Calculated properties

With r²SCAN with half a core hole, we obtain for an O atom (neighbours Ga at 1.82 Å (which has 4 O), Zn at 1.88 Å (4 O), Zn at 1.97 Å (4 O)) in amorphous Ga-Zn oxide (Ga:Zn = 2:1) (defect-free, quenched sample 1, 1 eV broadening, energy scale calibrated to ZnO's measured peak) (remark: not checked against measurements; a learned potential made the glass) a maximum cross-section σ<sub>max</sub> of the 1st of 3 O K-edge absorption peaks of 1.00 Mb, an O K-edge absorption cross section at the 2nd of 3 peaks of 0.87 Mb and a photoabsorption cross-section σ at the 3rd of 3 O K-edge peaks of 0.62 Mb.
Calculations on the gas-phase ion-pair formation e⁻ + SnMe3(NiPr2) → SnMe2(NiPr2)⁺ + CH3⁻ + e⁻ with B2GP-PLYP-D3(BJ)//ωB97X-D3(BJ) (remark: not checked against measurements) yield a thermodynamic threshold (T = 0 K) of 8.53 eV.
With ωB97M-V/C-PCM//B3LYP-D4 with no outer waters and a literature proton hydration energy, we obtain for [B(C<sub>3</sub>H<sub>3</sub>O<sub>4</sub>)(OH)<sub>2</sub>(H<sub>2</sub>O)] = [B(C<sub>3</sub>H<sub>2</sub>O<sub>4</sub>)(OH)<sub>2</sub>]⁻ + H<sub>2</sub>O + H⁺ in water (ligand, in any protonation state: malonate) (remark: the same calculation in ωB97M-V/SMD missed its lab check) a pKa value at 25 °C of -7.9.
With harmonic transition-state theory on RPBE//rev-vdW-DF2, we obtain for the reaction Ni(iPr-dad)2* → Ni(iPr-dad)* + iPr-dad* on Ni/Si-terminated NiSi(111) precovered with 2.6 H per nm² (1.54 nm² cell, iPr-dad: 1,4-diisopropyl-1,4-diazabutadiene) (remark: the layer rearranges into a higher form than its reference, and a lower one may exist; any barrier to entering the layer is left out; DFT didn't follow the whole path; the saddle is mainly another motion than the bond's breaking; may be too fast, as any rise to the separated fragments isn't counted) a log10 of the reactive sticking probability at 300 °C, assuming no blocking by the layer of -27.9.
Calculations on the reaction NiI* + Cl* → NiClI(g) at the added Ni atom (originally bonded to 4 Cl) on NiCl2(10-14) with one added NiCl2 unit (1.44 nm² cell) with r²SCAN+rVV10 (remark: not checked against measurements) yield a desorption energy of the volatile etch product of 1.54 eV.
With HSE06 (partly with r²SCAN force constants) + T-matrix and Boltzmann transport, we obtain for the point defect Zr<sub>Ga</sub> in GaAs (charge state q = 0, spin S = 1/2, defect density 1×10²⁰ cm⁻³) (remark: the same calculation in r2SCAN missed its lab check; leaves out scattering by the defect's spin or reorientation; from a small supercell, whose images affect the defect strongly) an average phonon-defect scattering rate at 0.5 THz due to the mass difference only of 0.0010 ns⁻¹, an average phonon-defect scattering rate at 1 THz due to the mass difference only of 0.021 ns⁻¹, an average phonon-defect scattering rate at 1.5 THz due to the mass difference only of 0.18 ns⁻¹, an average phonon-defect scattering rate at 2 THz due to the mass difference only of 1.8 ns⁻¹, an average phonon-defect scattering rate at 3 THz due to the mass difference only of 3.1 ns⁻¹ and an average phonon-defect scattering rate at 4 THz due to the mass difference only of 0.51 ns⁻¹.
With HSE06, we obtain for the point defect Pt<sub>Pb</sub> in B1 PbS (remark: a charge may not be stable; this method missed its lab check) a q<sub>max</sub> (stable charge states) of 2 e.
With RPBE//r²SCAN+rVV10, we obtain for the reaction N2H4 → NHNH2* + H* (dissociative adsorption) on Nb(110) clean surface (cell cross-section 1.23 nm² parallel to the surface) (remark: not checked against measurements) an adsorption energy prior to reaction, negative for binding of -0.82 eV, a reaction energy relative to the separated reactants of -1.83 eV and an energy of reaction from isolated reactants to product, at the best site identified of -2.28 eV.
Calculations on the Ga<sub>Mg</sub>–N<sub>O</sub> pair in MgO (charge -1, spin 1/2, about C4v symmetry, nucleus: O with 5 Mg at 2.02 to 2.11 Å and 1 Ga at 2.22 Å, 2.22 Å from the atom with the most spin, mean of 4 alike) with r²SCAN on HSE06 geometries (remark: this charge is never the stable one) yield a ¹⁷O NQCC of -0.64 MHz and a Voronoi spin population of the atom of 0.063 electrons.
Calculations on an ordered monolayer of the alkyne C10H18 (C-H* + R-C≡CH → C-CH=CHR*, R = octyl) on H-capped diamond(111), each top C atom bonded to exactly one H (packing density 3.65 molecules/nm², 1 per supercell) with rev-vdW-DF2 (remark: not checked against measurements) yield a grafting energy per molecule from the vapour onto the ungrafted surface (favourable when negative) of -1.83 eV and a monolayer formation energy per unit area from the uncoated surface and the gas (negative if favourable) of -6.7 eV/nm².
With r2SCAN, we obtain for an O atom (bonded to 2 In and 1 Ga at 1.86 to 2.15 Å) in amorphous In-Ga-O with In:Ga = 2:1 (undefected host, quenched structure no. 3) (remark: such values missed their lab check; a learned potential made the glass) an oxygen-17 quadrupolar coupling C_Q of 6.18 MHz and a quadrupole asymmetry parameter η of 0.52.
Calculations on the point defect Cr<sub>Al</sub> in GaAlSb<sub>2</sub> (P-4m2, No. 115) (atomically ordered alloy) with r²SCAN+rVV10 with HSE06 band edges (remark: this method missed its lab check on levels) yield a zero-phonon transition energy for hole capture by the q = -1 defect of 0.60 eV, a structural relaxation energy after a defect of charge -1 captures a hole of 0.08 eV and an emission bandwidth at 300 K for hole capture by a center of charge -1 of 0.15 eV.
With PBEsol on HSE06 geometries, we obtain for Cl on O's site next to Sc on Zr's site in monoclinic ZrO2 (P21/c) (charge -1, spin 1/2, on the O site with 3 Zr at a mean 2.09 Å, about C1 symmetry, nucleus: Zr with 6 O at 2.11 to 2.28 Å and 1 Cl at 2.44 Å, with the most spin) (remark: hardly checked against measurements for such a metal; the orbital term is left out, and may be large; the isotropic part lacks core polarization) a ⁹¹Zr dipolar hyperfine term T (A∥ = a<sub>iso</sub> + 2T) of -8.83 MHz.
With r²SCAN+rVV10, we obtain for a Pca2_1 Hf<sub>0.5</sub>Zr<sub>0.5</sub>O<sub>2</sub>(001) ferroelectric capacitor with Si-terminated CoSi<sub>2</sub>(001) electrodes under short-circuit boundary conditions (8 cation planes thick, ordered alloy, fluorite-type CoSi2 strained to fit the film, abrupt single-domain model, polarization counted from cubic fluorite, with 1/2 O removed for each outermost cation at its top interface) (remark: not checked against measurements; the electrode is strained by up to 5.1%; such voltages were far off in lab checks, mostly with the wrong sign) a built-in potential V<sub>bi</sub> (n-type Schottky barrier at the top electrode minus that at the bottom, at D = 0) of -0.01 V.
Calculations on interstitial H in amorphous In-Ga-Zn oxide (In:Ga:Zn = 2:2:1) (168-atom sample no. 2, Fermi level at the conduction band minimum, against ½H2) with DD-PBE0 (remark: a learned potential made the glass; the activation energy is too high, to judge by measurements) yield a combined formation (lowest) and long-range migration energy, E<sub>f</sub> + E<sub>b</sub>, in the +1 charge state of 0.59 eV.
With r²SCAN+rVV10//rev-vdW-DF2, we obtain for the reaction Cu(iPr-amd)* → Cu* + iPr-amd* on Al/Cu-terminated η2-CuAl(001) (axes b < c < a) (iPr-amd: N,N'-diisopropylacetamidinate) (remark: this method puts whole depositions too far uphill) a ΔE<sub>rxn</sub> (species adsorbed separately) of 0.00 eV.